crystal & system & method & remark & result \\
\hline
otherwise H-covered Si(001)-2×1 & band of the antisymmetric Si-H stretch of SiH3 bonded to Si (one mode per cell) at the reacting site after the step Si2H6(g) → SiH3* + SiH3* (at neighbouring atoms of two dimers in one row (bare Si and bare Ge)), 2.4 nm² cell & GGA-PBEsol & not checked against measurements; the product may have lower forms & infrared intensity I⊥ (per cell, field perpendicular to the surface plane) 7.6 km/mol \\
hydroxylated α-Al₂O₃(0001) (15.3 bridging OH/nm²) & band of the Mo-F stretch of F bonded to Mo (mixed with the bend of OH bonded to two Al; the lower in wavenumber of 2 such; one mode per cell) at the reacting site after the step O-H* + MoF6 → O-MoF5* + HF, 1.4 nm² cell & GGA-PBEsol & not checked against measurements; the product may have lower forms; less sure, as it couples to atoms that were held; rough, from few k-points & sum of the two in-plane components of the infrared intensity per cell 70 km/mol \\